Calculations on the cleavage of the Si–N bond by aqueous H2PO4⁻ in the Si(CH3)2(NH2)-NHSiH3 cluster model of SiCN (plus 3 explicit H2O, etchant conc. 1 M, proceeding associatively) with LC-ωPBE-D3(BJ)/SMD//B3LYP-D4 (remark: this method missed its lab check) yield a G(product complex) − G(separated reactants) at 25 °C of -20.0 kJ/mol.
Calculations on aqueous-phase scission of the silicon–germanium bond in Si(OH)3-Ge(GeH3)3 (a molecular model for SiGe) by the F⁻ ion (plus 3 explicit H2O, etchant conc. 1 M, proceeding associatively) with ωB97M-V/C-PCM//B3LYP-D4 (remark: this method missed its lab check) yield a G(product complex) − G(separated reactants) at 25 °C of -50.6 kJ/mol.
With ωB97M-V/C-PCM//B3LYP-D4, we obtain for Si–Si cleavage through NH3-assisted water attack on SiF3-SiH3 (a molecular model of silicon) in aqueous solution (plus 3 explicit H2O, etchant conc. 1 M, proceeding associatively) (remark: this method missed its lab check) a G(product complex) − G(separated reactants) at 25 °C of -147.0 kJ/mol.
Calculations on aqueous acid attack by H3O⁺ on cluster-modeled SiO2 (Si(OH)F2-OSiH3) with hydrolytic Si-O bond rupture (cluster-continuum, 1 added explicit waters, etchant at 1 M, addition–elimination via an adduct) with ωB97M-V/SMD//B3LYP-D4 (remark: this method missed its lab check; with so few waters the separated reactants lie too high, so the etchant seems too reactive) yield a G(product complex) − G(separated reactants) at 25 °C of 51.4 kJ/mol.
Calculations on the cleavage of the Sn–O bond by aqueous HF2⁻ in the Sn(OH)3-OSn(OH)3 cluster model of SnO2 (plus 3 explicit H2O, etchant conc. 1 M, route beginning with attachment of the incoming group to the metal) with LC-ωPBE-D3(BJ)/SMD//B3LYP-D4 (remark: this method missed its lab check; includes the metal's uptake of water; the metal may hold too few waters; forms with a further bridge, which can be much lower, were left out) yield a G(product complex) − G(separated reactants) at 25 °C of -127.0 kJ/mol.
Calculations on HF attack on a Si(OH)2F-OSiH3 cluster representing SiO2 with Si–O bond rupture in aqueous medium (plus 6 explicit H2O, etchant conc. 1 M, proceeding associatively) with r²SCAN-D4/SMD//B3LYP-D4 (remark: this method missed its lab check) yield a G(product complex) − G(separated reactants) at 25 °C of 11.4 kJ/mol.
With DLPNO-CCSD(T)/CBS//B3LYP-D4 plus ωB97M-V/SMD solvation, we obtain for the aqueous cleavage of the Si-Si bond of Si(OH)3-SiH2SiH3 (a cluster model of silicon) by F⁻ (3 further explicit waters, etchant at 1 mol/L, associative path) (remark: this method missed its lab check) a G(product complex) − G(separated reactants) at 25 °C of -80.1 kJ/mol.